Calculated properties

Crystal & Space group & System & Theory & Density of states within about 0.2 eV of the Fermi energy [states/eV per atom] \\
\hline
Zr2CuSi4 & Cmcm & (0 0 1) surface, 7.3-Å-thick slab & DFT (LDA) & 0.452 \\